[r2SCAN+D3(BJ)] Mg2SnS3 in P-3m1, (10-10) surface, 16.4 Å film: surface energy γ = 0.87 J/m²
[PET-OMat-S (machine-learned potential)] C1 Mo1 N1 Ta1(11-20) surface in #156, 5.9 Å film: surface energy γ = 2.01 J/m²